Calculated properties

PBEsol run on hexagonal molybdenum phosphide, (11-20)-oriented surface, t_film = 6.4 Å finished: density of states within about 0.2 eV of the Fermi level = 0.733 states/eV per atom